Calculated properties

| formula | system | functional | remark | calculated Tl p in-gap level position (majority spin, mean) relative to the valence band maximum [eV] | calculated lowest energy of the majority-spin Tl p-like state in the forbidden gap, measured from the valence-band maximum [eV] | calculated upper edge of the majority-spin Tl p in-gap level relative to the VBM [eV] | electron occupancy of the spin-up (majority) Tl p level in the gap [%] | Tl weight of the majority-spin Tl p gap level [%] |
|---|---|---|---|---|---|---|---|---|
| 4H-SiC (P63mc) with Tl on 1.56% of the C sites (7.6×10²⁰ cm⁻³) | periodic array of neutral dopants, site beside 4 Si (hexagonal), at the undoped r2SCAN lattice, site symmetry 3m, no spin-orbit coupling | TASK on r2SCAN geometries | not checked against measurements; another form is close in energy, and other methods may prefer it | 1.46 | 1.26 | 1.78 | 100 | 32 |